First-principles data

In3Ir4Sb3Te6 in R3, gap: HSE06, wavelength: 589, thickness: 500 by an independent-particle absorption spectrum (r2SCAN, shifted to HSE06's gap) => calculated absorption onset offset E_onset − E_g 0.05 eV, index of refraction n for 589 nm light 4.70, 589 nm birefringence 0.126
trigonal GaIn2SiS3 in P-3m1 by an independent-particle absorption spectrum (r2SCAN, shifted to HSE06's gap) => calculated absorption onset offset E_onset − E_g 0.12 eV, 589 nm birefringence 0.191, index of refraction n for 589 nm light 2.90
tetragonal Zr2O3S in P4/nmm by an independent-particle absorption spectrum (r2SCAN, shifted to HSE06's gap) => calculated absorption onset offset E_onset − E_g 0.10 eV, 589 nm birefringence 0.053, index of refraction n for 589 nm light 2.79
W15Te6Se10S14 in P-6, gap: HSE06, wavelength: 589, thickness: 500 by an independent-particle absorption spectrum (r2SCAN+rVV10, shifted to HSE06's gap) => calculated absorption onset offset E_onset − E_g 0.14 eV, index of refraction n for 589 nm light 4.04, 589 nm birefringence 1.198
orthorhombic BaGeO2 in Cmcm, gap: HSE06, wavelength: 589, thickness: 500 by an independent-particle absorption spectrum (r2SCAN, shifted to HSE06's gap) => calculated absorption onset offset E_onset − E_g 0.03 eV, 589 nm birefringence 0.171
orthorhombic Fe2BiGdO6 in Pmc2_1, gap: HSE06, wavelength: 589, thickness: 500 by an independent-particle absorption spectrum (r2SCAN, shifted to HSE06's gap) => calculated absorption onset offset E_onset − E_g 0.07 eV, index of refraction n for 589 nm light 2.53, 589 nm birefringence 0.026
rhombohedral Rh7Cr12AlO48 in R3, gap: HSE06, wavelength: 589, thickness: 30 by an independent-particle absorption spectrum (r2SCAN+U, shifted to HSE06's gap) => calculated absorption onset offset E_onset − E_g 0.04 eV, index of refraction n for 589 nm light 3.11, 589 nm birefringence 0.009
monoclinic Zr2SrBaSeS5 in P2_1/m, gap: own, wavelength: 1550, thickness: 500 by r2SCAN => calculated absorption onset offset E_onset − E_g 0.95 eV, calculated E_P at the smallest direct gap 0.00 eV, index of refraction n for 1550 nm light 2.66, 1550 nm birefringence 0.197
monoclinic GeSe in C2/m by an independent-particle absorption spectrum (r2SCAN, shifted to HSE06's gap) => calculated absorption onset offset E_onset − E_g 0.75 eV, 589 nm birefringence 0.860, index of refraction n for 589 nm light 3.54; vs measured: GeSe (Pnma): refractive index 4.25 (at 589 nm)
γ′-GaSe by an independent-particle absorption spectrum (r2SCAN, shifted to HSE06's gap) => calculated absorption onset offset E_onset − E_g 0.26 eV, 589 nm birefringence 0.066, index of refraction n for 589 nm light 2.92; vs measured: GaSe (phase not stated): size of the birefringence 0.35 (single crystal, approximate), refractive index 2.6 (mid-infrared)
orthorhombic YSiHBrF3 in Cmcm by an independent-particle absorption spectrum (r2SCAN, shifted to HSE06's gap) => calculated absorption onset offset E_onset − E_g 0.00 eV, 589 nm birefringence 0.330, index of refraction n for 589 nm light 1.71
triclinic Al2Zn5Mg2O14H14Br4Cl2F4 in P-1 by an independent-particle absorption spectrum (r2SCAN+rVV10, shifted to HSE06's gap) => calculated absorption onset offset E_onset − E_g 0.12 eV, 589 nm birefringence 0.845
monoclinic SnZnO2 in P2_1/c by an independent-particle absorption spectrum (r2SCAN, shifted to HSE06's gap) => calculated absorption onset offset E_onset − E_g 0.05 eV, 589 nm birefringence 0.049, index of refraction n for 589 nm light 2.23
hexagonal CuNaCs3SiAs3 in P-6 by an independent-particle absorption spectrum (r2SCAN, shifted to HSE06's gap) => calculated absorption onset offset E_onset − E_g 0.12 eV, 589 nm birefringence 1.310, index of refraction n for 589 nm light 3.44
orthorhombic Ti2PtBa6O11 in Immm by an independent-particle absorption spectrum (r2SCAN+rVV10, shifted to HSE06's gap) => calculated absorption onset offset E_onset − E_g 0.68 eV, 589 nm birefringence 0.083, index of refraction n for 589 nm light 2.24
monoclinic Si2As11 in P2/m, gap: HSE06, wavelength: 589, thickness: 500 by an independent-particle absorption spectrum (r2SCAN, shifted to HSE06's gap) => calculated absorption onset offset E_onset − E_g 0.07 eV, index of refraction n for 589 nm light 4.10, 589 nm birefringence 0.851
orthorhombic BOF in Pca2_1, gap: G0W0, wavelength: 308, thickness: 500 by an independent-particle absorption spectrum (r2SCAN, shifted to G0W0's gap) => calculated absorption onset offset E_onset − E_g 0.65 eV, index of refraction n for 308 nm light 1.44, 308 nm birefringence 0.013
triclinic Nb2CdTl4O8 in P-1 by an independent-particle absorption spectrum (r2SCAN, shifted to HSE06's gap) => calculated absorption onset offset E_onset − E_g 0.14 eV, 589 nm birefringence 0.027, index of refraction n for 589 nm light 2.18
rhombohedral Ti4Hg3SrO12 in R-3, gap: HSE06, wavelength: 450, thickness: 500 by an independent-particle absorption spectrum (r2SCAN, shifted to HSE06's gap) => calculated absorption onset offset E_onset − E_g 0.16 eV, index of refraction n for 450 nm light 2.66, 450 nm birefringence 0.011
orthorhombic CuTbO3 in Pnma by r2SCAN+U (remark: 4f levels left out) => calculated absorption onset offset E_onset − E_g 0.16 eV, 589 nm birefringence 0.212, index of refraction n for 589 nm light 2.20
hexagonal ZnLu2S4 in P6_3mc, gap: HSE06, wavelength: 400, thickness: 500 by an independent-particle absorption spectrum (r2SCAN, shifted to HSE06's gap) => calculated absorption onset offset E_onset − E_g 1.20 eV, index of refraction n for 400 nm light 2.73, 400 nm birefringence 0.037
monoclinic Si3F10 in P2_1 by an independent-particle absorption spectrum (r2SCAN, shifted to HSE06's gap) => calculated absorption onset offset E_onset − E_g 0.05 eV, 589 nm birefringence 0.025, index of refraction n for 589 nm light 1.30
InAlTe2 in R3m by an independent-particle absorption spectrum (r2SCAN+rVV10, shifted to HSE06's gap) => calculated absorption onset offset E_onset − E_g 0.99 eV, 589 nm birefringence 0.017, index of refraction n for 589 nm light 3.25
monoclinic Sn2Zn4SeS3Cl8 in Pm by an independent-particle absorption spectrum (r2SCAN+rVV10, shifted to HSE06's gap) => calculated absorption onset offset E_onset − E_g 0.62 eV, 589 nm birefringence 0.140, index of refraction n for 589 nm light 2.20